Calculated properties

tetragonal intermetallic Ca5Mg4In (space group P4/mmm, no. 123) | r²SCAN | wavelength at the reflectance minimum: 390 nm | R_min at the reflectivity dip: 54 %
hexagonal calcium copper silicide (CaCuSi) (space group P63/mmc, no. 194) | r²SCAN | wavelength at the reflectance minimum: 700 nm | R_min at the reflectivity dip: 55 %
orthorhombic intermetallic Mg3Ag5 (space group Cmmm, no. 65) | r²SCAN | wavelength at the reflectance minimum: 560 nm | R_min at the reflectivity dip: 65 %
cubic rhodium copper antimonide (Rh2CuSb) (space group Fm-3m, no. 225) | r²SCAN | wavelength at the reflectance minimum: 440 nm | R_min at the reflectivity dip: 37 %
B1 NdS | r²SCAN | wavelength at the reflectance minimum: 400 nm | R_min at the reflectivity dip: 4 %
orthorhombic intermetallic ScRu3Al2 (space group Cmmm, no. 65) | r²SCAN | wavelength at the reflectance minimum: 520 nm | R_min at the reflectivity dip: 37 %
orthorhombic intermetallic V5WMo2 (space group Pbam, no. 55) | r²SCAN | wavelength at the reflectance minimum: 450 nm | R_min at the reflectivity dip: 58 %
Ca5YMg6 (space group Immm) | r²SCAN | wavelength at the reflectance minimum: 490 nm | R_min at the reflectivity dip: 51 %